First-principles data

According to HSE06, P at the N position (P_{N}) in sinoite (disilicon dinitride oxide) (remark: this charge state isn't settled) has a nearest-neighbor P-Si distance (charge state -4) of 2.13 Å and a P off-site displacement, q = -4 of 2.37 Å.